DFT results

Within DFT-HSE06, the ZnTe(110) (F-43m)/CdSnAs2(110) (I-42d) interface (remark: not checked against measurements) is found to have a ΔE_v (ZnTe relative to CdSnAs2) of -0.19 eV and a ΔE_c (ZnTe relative to CdSnAs2) of 1.66 eV.